Simulation summary

[DFT-LDA] bilayer of MoSiGeN4 (N-Ge-N-Mo-N-Si-N from the bottom) on WSi2N4 midway between AbBcBbA BcCaCcB and AbBcBbA CaAbAaC stacking, stacking order: bottom → top, anions: uppercase, in-plane lattices: strained to match (remark: not checked against measurements): energy relative to AbBcBbA BcCaCcB stacking = 13.61 meV per unit cell, interlayer spacing between the facing atomic planes = 3.037 Å, electrostatic potential step (vacuum above minus below) = 564.7 mV
[HSE06 on r2SCAN+rVV10 geometries] HfO₂ (Pca2₁) doped with Ti at 6.25% of the cation sublattice, in-plane lattice fixed to the polar phase's (001) plane at +2% biaxial strain, most stable orientation of this phase, one Hf₃₀Ti₂O₆₄ special quasirandom structure (remark: not checked against measurements): calculated band gap (counting any defect levels) = 4.72 eV